Computed values

At the r²SCAN ΔSCF on r²SCAN+rVV10 geometries level, a Cl atom (bonded to W) of intact adsorbed WCl5 on bare Ru(0001) (coverage 0.99 per nm²) (remark: not checked against measurements; at best metastable, as a reacted form is lower; a charge-transfer final state, so the main line may lie higher) shows a core-level Cl 2p3/2 binding-energy shift (relative to Cl bonded to H in gaseous HCl, after adding the adsorbate-free surface's work function) of -4.80 eV and a final-state (screening) part of the Cl 2p3/2 shift (relative to Cl bonded to H in gaseous HCl, after adding the adsorbate-free surface's work function) of -3.87 eV.

At the HSE06 ΔSCF on r²SCAN+rVV10 geometries level, a Cl atom (bonded to Si of the surface) of reacted ZrCl4 (split into Cl3Zr (on O) and Cl (on Si)) on dried amorphous SiO<sub>2</sub> substrate with exposed, strained silicon sites and 1.4 × 10¹⁴ free OH groups per cm² (θ = 0.69 nm⁻²) (remark: not checked against measurements; one small patch, and a learned potential made the glass; the surface is metastable, as it has a lower form; other products may be lower) shows a core-level Cl 2p3/2 binding-energy shift (relative to Cl bonded to Zr in gaseous ZrCl4) of -0.01 eV.

According to r²SCAN ΔSCF on r²SCAN+rVV10 geometries, a Cl atom (in ClH2Si; bonded to Si) of reacted SiH2Cl2 (split into ClH4NSi (with NH2 from the slab, with no bond to the surface) and Cl (on Si)) on Si(100)-(2×1) slab with one NH<sub>2</sub> at the same end of every dimer in a row and one H at the opposite end (θ = 0.85 nm⁻²) (remark: not checked against measurements; other products may be lower) has a core-level Cl 2p3/2 binding-energy shift (relative to Cl bonded to Si in gaseous SiH2Cl2) of -2.50 eV, an initial-state part of the Cl 2p3/2 shift (relative to Cl bonded to Si in gaseous SiH2Cl2) of -1.07 eV and a final-state (screening) part of the Cl 2p3/2 shift (relative to Cl bonded to Si in gaseous SiH2Cl2) of -1.43 eV.

According to r²SCAN ΔSCF on r²SCAN+rVV10 geometries, a Cl atom (in ClMoO2; bonded to Mo) of the adsorbed product of the step O-H* + MoO2Cl2 → O-MoO2Cl* + HCl on Si0.5Ge0.5(100), with OH on each dimer's Si and H on its Ge, on alternate sides of the row (coverage 0.82 per nm²) (remark: not checked against measurements; one random arrangement of the alloy; the product may have lower forms; less sure, as electrons probably drifted into a level that the hole pulls down) has a core-level Cl 2p3/2 binding-energy shift (relative to Cl bonded to Mo in gaseous MoO2Cl2) of -2.28 eV and a final-state (screening) part of the Cl 2p3/2 shift (relative to Cl bonded to Mo in gaseous MoO2Cl2) of -1.74 eV.

At the PBEsol ΔSCF on r²SCAN+rVV10 geometries level, a Cl atom (bonded to Al of the surface) of reacted SiMeCl3 (split into CH3Cl2Si (on Al and O) and Cl (on Al)) on pristine α-Al<sub>2</sub>O<sub>3</sub>(0001) (θ = 0.73 nm⁻²) (remark: not checked against measurements; other products may be lower) shows a core-level Cl 2p3/2 binding-energy shift (relative to Cl bonded to Si in gaseous SiMeCl3) of -3.17 eV.

At the HSE06 ΔSCF on r²SCAN+rVV10 geometries level, a Cl atom (bonded to Mo) of intact adsorbed MoO2Cl2 on HfO<sub>2</sub> (amorphous, 6.7 surface OH per nm²) (θ = 0.84 nm⁻²) (remark: not checked against measurements; one small patch, and a learned potential made the glass) shows a core-level Cl 2p3/2 binding-energy shift (relative to Cl bonded to Mo in gaseous MoO2Cl2) of -2.89 eV.

According to PBEsol ΔSCF on r²SCAN+rVV10 geometries, a Cl atom (in Cl2Ti; bonded to Ti, and to Mo of the surface; one of 2 alike) of reacted TiCl4 (split into Cl2Ti (on Mo) and 2 × Cl (on Mo)) on bare (110)-oriented molybdenum surface (θ = 0.89 nm⁻²) (remark: not checked against measurements; other products may be lower) has a core-level Cl 2p3/2 binding-energy shift (relative to Cl bonded to Ti in gaseous TiCl4, after adding the adsorbate-free surface's work function) of -2.29 eV.

At the PBEsol ΔSCF on r²SCAN+rVV10 geometries level, a Cl atom (bonded to 3 Ir of the surface; one of 2 alike) of the adsorbed product of the step TiCl3* → TiCl2* + Cl* (earlier: TiCl4 dissociates at its bond to Cl) on bare (111)-oriented iridium surface (θ = 0.98 nm⁻²) (remark: not checked against measurements; the product may have lower forms) shows a core-level Cl 2p3/2 binding-energy shift (relative to Cl bonded to Ti in gaseous TiCl4, after adding the adsorbate-free surface's work function) of -1.54 eV.

According to PBEsol ΔSCF on r²SCAN+rVV10 geometries, a Cl atom (in Cl3Si; bonded to Si; one of 2 alike) of reacted SiCl4 (split into Cl3Si (on Ni and Si) and Cl (on Si)) on bare Pnma-NiSi(010) (shortest cell edge along b) (θ = 0.89 nm⁻²) (remark: not checked against measurements; the thin slab distorts; the surface is metastable, as it has a lower form; other products may be lower) has a core-level Cl 2p3/2 binding-energy shift (relative to Cl bonded to Si in gaseous SiCl4, after adding the adsorbate-free surface's work function) of -2.39 eV.